Computed values

At the HSE06 hybrid DFT level, C on Si's site next to Pt on Si's site in diamond cubic Si (Fd-3m) (charge -1, spin 1/2, about Cs symmetry, nucleus: Si with 4 Si at 2.35 to 2.37 Å, 6.02 Å from the atom with the most spin, mean of 2 alike) shows a ∫(ρ↑ − ρ↓) dV over the atom's Voronoi cell of 0.029 electrons, an atomic s spin population ρ_s (PAW sphere) of 0.004 electrons, a p-orbital spin population in the atom's PAW sphere of 0.011 electrons and an atomic d spin population ρ_d (PAW sphere) of 0.001 electrons.
According to PBEsol on HSE06 geometries, a N atom occupying an O lattice site (NO) in hafnia (Pca2₁, No. 29) (charge +2, spin 1/2, on the O site with 3 Hf at a mean 2.10 Å, about C1 symmetry, nucleus: Hf with 6 O at 1.99 to 2.28 Å and 1 N at 2.10 Å, 2.1 Å from the atom with the most spin) (remark: the electron may be partly the host's own) has a ∫(ρ↑ − ρ↓) dV over the atom's Voronoi cell of 0.004 electrons.
At the r2SCAN on HSE06 geometries level, a F–C defect pair (Fᵢ–Cᵢ) in 4H-silicon carbide (4H polytype, charge -2, spin 1/2, about Cs symmetry, nucleus: C with 4 Si at 1.86 to 1.95 Å, 2.74 Å from the atom with the most spin, mean of 2 alike) shows a ∫(ρ↑ − ρ↓) dV over the atom's Voronoi cell of 0.015 electrons.
According to DD-PBE0 on HSE06 geometries, a Mg–B defect pair (MgSi–BSi) in low quartz (silicon dioxide) (charge 0, spin 1/2, about C1 symmetry, nucleus: Si with 4 O at 1.56 to 1.64 Å, 4.0 Å from the atom with the most spin) has a ∫(ρ↑ − ρ↓) dV over the atom's Voronoi cell of 0.000 electrons.
At the DD-PBE0 on HSE06 geometries level, a La-site vacancy (VLa) in hexagonal lanthana (charge -2, spin 1/2, about Cs symmetry, nucleus: La with 7 O at 2.31 to 2.79 Å, 2.73 Å from the atom with the most spin, mean of 2 alike) (remark: this charge is never the stable one; the state is in doubt) shows a ∫(ρ↑ − ρ↓) dV over the atom's Voronoi cell of 0.000 electrons.
According to HSE06 hybrid DFT, a P atom occupying a N lattice site (PN) in beta-silicon nitride (charge +1, spin 1/2, on the N site with 3 Si at a mean 1.73 Å, about C3h symmetry, nucleus: P with 3 Si at 2.12 to 2.13 Å, part of the defect and with the most spin) (remark: this charge is never the stable one) has a ∫(ρ↑ − ρ↓) dV over the atom's Voronoi cell of 0.640 electrons, an atomic s spin population ρ_s (PAW sphere) of 0.019 electrons, a p-orbital spin population in the atom's PAW sphere of 0.396 electrons and an atomic d spin population ρ_d (PAW sphere) of -0.003 electrons.
According to HSE06 hybrid DFT, a vacancy–F defect pair (VO–FO) in monoclinic zirconium dioxide (charge 0, spin 1/2, on the O site with 4 Zr at a mean 2.21 Å and the O site with 3 Zr at a mean 2.09 Å, about C1 symmetry, nucleus: Zr with 6 O at 2.09 to 2.26 Å, 3.34 Å from the atom with the most spin) has a ∫(ρ↑ − ρ↓) dV over the atom's Voronoi cell of 0.122 electrons, an atomic s spin population ρ_s (PAW sphere) of 0.007 electrons, a p-orbital spin population in the atom's PAW sphere of 0.001 electrons and an atomic d spin population ρ_d (PAW sphere) of 0.073 electrons.
According to r2SCAN on HSE06 geometries, a Ge interstitial (Geᵢ) in zinc blende SiGe (an ordered alloy, charge +1, spin 1/2, about Cs symmetry, nucleus: Si with 4 Ge at 2.40 to 2.41 Å, 4.58 Å from the atom with the most spin, mean of 2 alike) (remark: this charge is never the stable one) has a ∫(ρ↑ − ρ↓) dV over the atom's Voronoi cell of 0.029 electrons.